Simulation summary

Formula & Space group & Case & Functional & Remark & E_f [eV atom⁻¹] \\
\hline
MnCoSe2 & P-4m2, No. 115 & - & r2SCAN-L & doubtful: it includes the strain energy of another functional's geometry & -0.41 \\
Sc2Zn2SiGe & P-6m2 & - & PET-OMat-S (machine-learned potential) & - & -0.52 \\
CaAl2Bi2 & P6_3/mmc, No. 194 & - & PBEsol & - & -0.22 \\
Hf2Nb2WC5 & R3m, No. 160 & ordering with R3m symmetry, 10% of pairs unlike & PET-OMAD-S (machine-learned potential) & - & -0.64 \\